First-principles data

PBEsol ΔSCF on r2SCAN+rVV10 geometries gives an N atom (bonded to 2 H and N; accepting an H bond from N, donating an H bond to O) of intact adsorbed N2H4 on aminated m-HfO2(001) surface with bridging NH2 and bridging OH coverages of 3.8 and 3.8 nm⁻², respectively (coverage 0.95 per nm²) (remark: its lab check passed, but had no case like this; the surface is metastable, as it has a lower form) a N 1s binding energy (referenced to the vacuum level of the adsorbate-free surface, calibrated to one measured line) of 404.96 eV.

r2SCAN predicts that one carbon atom introduced into the amorphous Ru80P20 structure (in one cell, at the most stable site, with nearby atoms Ru 2.06, Ru 2.07, Ru 2.07, Ru 2.11, Ru 2.19, Ru 2.20 Å away) (remark: a learned potential made the glass) has a partial charge on carbon from Bader analysis of -0.73 e, a C partial volume (approx.) of 5.9 Å3 and a maximum atomic displacement in the host (occurring for Ru) of 0.46 Å.

binary-encounter-Bethe (BEB) theory on G0W0 levels//ωB97X-D3(BJ) predicts that gaseous TeH(hmds) (name: (bis(trimethylsilyl)amido)hydridotellurium) (remark: not checked against measurements) has an electron-impact ionization rate constant (Maxwellian EEDF, T_e = 2 eV) of 1.4e-15 m³/s, an electron-impact ionization rate constant (Maxwellian EEDF, T_e = 3 eV) of 9.4e-15 m³/s, an electron-impact ionization rate constant (Maxwellian EEDF, T_e = 5 eV) of 5.5e-14 m³/s and an electron-impact ionization rate constant (Maxwellian EEDF, T_e = 10 eV) of 2.6e-13 m³/s.

r2SCAN molecular dynamics gives the recoil ejection of Ga from the surface of bare In0.5Ga0.5As(110) (kick 50° from the outward normal at a random open azimuth to the Ga atom, which has 3 Ga-As bonds to the surface and lies 0.84 Å below the highest atom, 1.46 nm² cell at 0 K, one trajectory after a recoil of 11.49 eV) an instantaneous restoring force experienced by Ga at time 117.13 fs of 1.16 eV/Å, an instantaneous restoring force experienced by Ga at time 137.31 fs of 1.23 eV/Å, an instantaneous restoring force experienced by Ga at time 164.89 fs of 0.78 eV/Å and an instantaneous restoring force experienced by Ga at time 193.82 fs of 0.25 eV/Å.